First-principles data

crystal, space group, system, functional, remark, top zone-centre optical mode [cm⁻¹]
ZnMg2Se2Te, "Cmc21, orthorhombic", -, PET-MAD-S 1.6 (machine-learned potential), without LO-TO splitting, 293
Ga5Te6, "C2/m, monoclinic", -, HSE, without LO-TO splitting, 179
BiZr5, "Cmmm, orthorhombic", -, PET-MAD-S 1.6 (machine-learned potential), without LO-TO splitting, 176
Al4NiSc2Ge2, "I4/mmm, tetragonal", -, PET-OMat-S (machine-learned potential), without LO-TO splitting, 359
CaSr5O6, "C2/m, monoclinic", -, MACE-MPA-0 (machine-learned potential), without LO-TO splitting, 417
Cu3Ag5, "I4mm, tetragonal", -, GGA-PBEsol, without LO-TO splitting, 211
Au3NiHf8, "P4/mmm, tetragonal", -, PET-OMat-S (machine-learned potential), without LO-TO splitting, 157
NaZn2AlSe4, I-42m, -, SG4, without LO-TO splitting, 358
RhLaP, "P63/mmc, hexagonal", -, GGA-PBEsol, without LO-TO splitting, 332
CuGaSO, "R3m, rhombohedral", -, GGA-PBEsol, without LO-TO splitting, 616
Cu4PdSr, "P-6m2, hexagonal", -, PET-MAD-S 1.6 (machine-learned potential), without LO-TO splitting, 232
ordered Cd0.5Zn0.5Te, "R3m, rhombohedral", (0001) plane strained biaxially by -2%, bond-order (force field), without LO-TO splitting, 233